DFT results

Crystal; Symmetry; Theory; Formation energy [eV atom⁻¹]
MgCu2SiS2Se2; No. 42; DFT (LDA); -0.66